DFT results

an isolated Cl atom adsorbed on a bare, distorted cubic TaN(100) slab was studied in rev-vdW-DF2 (remark: the same calculation in r2SCAN+rVV10 missed its lab check on barriers; the saddle is unconfirmed; a soft, vacancy-free slab, unlike the real crystal), where its ΔE_hop, second easiest direction equals 0.498 eV.
a single Pt atom adsorbed on clean AlN(10-10) was studied in r²SCAN+rVV10 (remark: this method missed its lab check on barriers; the program warned about an electronic state), where its ΔE_hop, second easiest direction equals 1.625 eV.
Within r²SCAN+rVV10, a single Al atom adsorbed on clean orthorhombic NiSi(010) (Pnma axes, b shortest) (remark: this method missed its lab check on barriers; probably depends on the cell's size; the thin slab distorts; the surface is metastable, as it has a lower form) is found to have a ΔE_hop, second easiest direction of 1.419 eV.
Within RPBE, an isolated Mo adatom on Ta(110) with 25% Bi in the top layer (remark: not checked against measurements; the search for paths was incomplete; a lower route may have been missed; the adatom is metastable, as it's lower once it enters or rearranges the surface; it may sink or react before it hops; the adatom is partly embedded, or the surface buckles under it; probably depends on the cell's size; the added element's arrangement is assumed) is found to have a ΔE_hop, second easiest direction of 0.899 eV.